Crystal  Space group  System  Theory  Remark  Highest phonon wavenumber at q = 0 (without LO–TO splitting) [cm-1]
As1 Ca2 Rh3  R-3m, No. 166  -  PBEsol  without LO-TO splitting  276
Al1 Ni5  Cmmm, No. 65  -4.5% uniaxial deformation along [001], cell otherwise fixed  PBEsol  without LO-TO splitting  381
Au1 F5 Sr1  P-1, No. 2  same cell size and shape as CaAuF<sub>5</sub>  PBEsol  without LO-TO splitting  598
Ga4 Ge1 O4  I-4, No. 82  -  SevenNet-l3i5 (machine-learned potential)  without LO-TO splitting  391